Calculated properties

## tetragonal Cd2ZnSe2Te [I-4m2, #119]
LDA results
elastic tensor component C13: 49.85 GPa
elastic tensor component C33: 72.44 GPa
elastic tensor component C44: 24.93 GPa
Poisson's ratio from the Hill-averaged bulk and shear moduli: 0.352
polycrystalline longitudinal sound velocity: 3.729 km s⁻¹
polycrystalline transverse sound velocity: 1.784 km s⁻¹

## Ti3MnFe2 [P4/mmm], at 8 GPa
PBEsol results
magnetic moment per atom: 0.0 μB per atom

## wurtzite ZnS [P6_3mc, #186], +2.4% uniaxial strain along [11-20]
r2SCAN results
calculated energy band gap: 2.7 eV
observed: unstrained ZnS (2H, P63mc): band gap = 3.91 eV (2 K, gap at Gamma)

## orthorhombic Bi2GeO5 [Cmc2_1, #36]
r2SCAN results
calculated smallest direct gap: 3.131 eV
observed: Bi2GeO5 (orthorhombic, Cmc21): optical gap = 3.35 eV (powder, nanostructure, from absorption edge near 370 nm, nanosheet microflowers, UV-vis diffuse reflectance)

## KBe4Sb3 [P4/mmm]
MACE-MPA-0 (machine-learned potential) results
lowest ω_opt(Γ) (< 0 if imaginary): -69.99 cm-1

## orthorhombic LaAgPt2In2 [Cccm, #66]
PET-OMAD-S (machine-learned potential) results
incompressibility: 114 GPa

## BSi2Sb [I-42d]
PBEsol results
density of states within about 0.2 eV of the Fermi energy: 0.092 states/eV per atom
isotropic shear modulus μ (Hill approximation): 64.13 GPa
E_Hill: 157.6 GPa
elastic tensor component C11: 168.3 GPa
elastic tensor component C12: 59.41 GPa
elastic tensor component C13: 66.20 GPa

## SiO2 [I-4]
HSE06+BSE results
binding energy of the first direct exciton: 1.525 eV
n_BSE(589 nm): 1.471
observed: SiO2 (tridymite): refractive index = 1.47 (at 589 nm); SiO2 (α-quartz, P3121): exciton binding energy = 0.6 eV (single crystal, approximate, absorption edge minus first exciton peak)

## Y2SbTe [C2/m]
HISS results
calculated energy band gap: 0.0 eV

## rhombohedral ZnHfS3 [R-3c, #167]
HSE06 results
polycrystalline transverse sound velocity: 2.768 km s⁻¹
Debye temperature from elastic constants: 334.1 K

## orthorhombic Ba2SiS4 [Ama2, #40]
r2SCAN+D3(BJ) results
enthalpy of formation: -1.9 eV/atom

## TiAl2 [Cmmm], -3% biaxial strain in the (100) plane, other dimensions held
HSE06 results
density of states within about 0.2 eV of the Fermi energy: 0.279 states/eV per atom
energy difference ΔE with respect to the unstrained lattice: 26.94 meV per atom
mean in-plane normal stress in the tension-positive convention: -9.877 GPa

## triclinic Al5Ge3 [P1, #1], on the lattice of Si5Ge3
LDA results
calculated energy band gap: 0.0 eV

## rhombohedral SnS2 [R-3m, #166]
rVV10 results
calculated smallest direct gap: 1.176 eV
observed: SnS2 (CdI2 type, P-3m1): smallest direct gap = 2.88 eV (single crystal, forbidden direct transitions, optical absorption)

## orthorhombic SbInO3 [Pnma, #62]
r2SCAN results
harmonic mean of the directional hole effective masses: 2.008 m0
highest zone-center phonon frequency of the computed cell: 607.8 cm-1

## V2MoO8 [Cmm2], -2.25% uniaxial strain along [010]
evGW0@r2SCAN results
calculated energy band gap: 2.7 eV